DFT results

In₂Ga₃Sc₃N₈ [Pm, monoclinic]
functional: r2SCAN meta-GGA
mean nearest-neighbour (NN) distance of gallium for a coordination number of 4: 1.995 angstrom

AlGaP₂O₈ [C2, monoclinic]
functional: DFT (PBEsol)
mean nearest-neighbour (NN) distance of gallium for a coordination number of 4: 1.827 angstrom
mean nearest-neighbour (NN) distance of aluminum for a coordination number of 4: 1.743 angstrom

InGaAlN₃ [Cm, monoclinic]
functional: DFT (PBE)
mean nearest-neighbour (NN) distance of gallium for a coordination number of 4: 2.014 angstrom

InGaAl₃Sb₅ [Cm, monoclinic]
functional: r2SCAN meta-GGA
mean nearest-neighbour (NN) distance of gallium for a coordination number of 4: 2.668 angstrom
mean nearest-neighbour (NN) distance of indium for a coordination number of 4: 2.812 angstrom

AlIn3Ga2N6 [P1]
functional: DFT (PBE)
mean nearest-neighbour (NN) distance of gallium for a coordination number of 4: 1.980 angstrom

In₅Al₂GaP₃Sb₅ [Pm, monoclinic]
functional: r2SCAN meta-GGA
mean nearest-neighbour (NN) distance of gallium for a coordination number of 4: 2.585 angstrom
mean nearest-neighbour (NN) distance of aluminum for a coordination number of 4: 2.596 angstrom

Al5Ga3As4Sb4 [Pm]
functional: r2SCAN meta-GGA
mean nearest-neighbour (NN) distance of gallium for a coordination number of 4: 2.552 angstrom
mean nearest-neighbour (NN) distance of aluminum for a coordination number of 4: 2.579 angstrom

InGaAl2O6 [Cm]
functional: DFT (PBEsol)
mean nearest-neighbour (NN) distance of gallium for a coordination number of 4: 1.901 angstrom
mean nearest-neighbour (NN) distance of indium for a coordination number of 4: 2.025 angstrom

In₂AlGaS₂Se₂ [Pm, monoclinic]
functional: PBE+D3(BJ)
mean nearest-neighbour (NN) distance of gallium for a coordination number of 4: 2.513 angstrom
mean nearest-neighbour (NN) distance of aluminum for a coordination number of 4: 2.434 angstrom

In₅GaBAlP₈ [Pm, monoclinic]
functional: DFT (PBEsol)
mean nearest-neighbour (NN) distance of gallium for a coordination number of 4: 2.395 angstrom
mean nearest-neighbour (NN) distance of boron for a coordination number of 4: 2.134 angstrom

In₂Ga₃AlN₆ [Cm, monoclinic]
functional: DFT (PBEsol)
mean nearest-neighbour (NN) distance of gallium for a coordination number of 4: 1.962 angstrom

In₃GaSe₄ [P1, triclinic]
functional: PBE+D3(BJ)
mean nearest-neighbour (NN) distance of gallium for a coordination number of 4: 2.563 angstrom

In2AlGaN4 [Pm]
functional: DFT-LDA
mean nearest-neighbour (NN) distance of gallium for a coordination number of 4: 1.959 angstrom
mean nearest-neighbour (NN) distance of aluminum for a coordination number of 4: 1.915 angstrom

Tl3AlGa2Se5Te [Cm]
functional: r2SCAN+D3(BJ)
mean nearest-neighbour (NN) distance of gallium for a coordination number of 4: 2.530 angstrom
mean nearest-neighbour (NN) distance of aluminum for a coordination number of 4: 2.480 angstrom

InGa₅AsSb₅ [Cm, monoclinic]
functional: r2SCAN meta-GGA
mean nearest-neighbour (NN) distance of gallium for a coordination number of 4: 2.630 angstrom
mean nearest-neighbour (NN) distance of indium for a coordination number of 4: 2.788 angstrom

AlGaV₂Se₈ [C2, monoclinic]
functional: DFT (PBEsol)
mean nearest-neighbour (NN) distance of gallium for a coordination number of 4: 2.425 angstrom
mean nearest-neighbour (NN) distance of aluminum for a coordination number of 4: 2.407 angstrom

InAl₃Ga₂N₆ [Pm, monoclinic]
functional: DFT (PBE)
mean nearest-neighbour (NN) distance of gallium for a coordination number of 4: 1.988 angstrom
mean nearest-neighbour (NN) distance of aluminum for a coordination number of 4: 1.919 angstrom

InGa₃Al₄P₆As₂ [Cm, monoclinic]
functional: DFT (PBE)
mean nearest-neighbour (NN) distance of gallium for a coordination number of 4: 2.428 angstrom
mean nearest-neighbour (NN) distance of indium for a coordination number of 4: 2.539 angstrom

InGa₃As₃Sb [Cm, monoclinic]
functional: r2SCAN meta-GGA
mean nearest-neighbour (NN) distance of gallium for a coordination number of 4: 2.527 angstrom

InGaSSe [Pm, monoclinic]
functional: PBE+D3(BJ)
mean nearest-neighbour (NN) distance of gallium for a coordination number of 4: 2.469 angstrom

GaAl₂N₃ [Pm, monoclinic]
functional: DFT (PBE)
mean nearest-neighbour (NN) distance of gallium for a coordination number of 4: 1.964 angstrom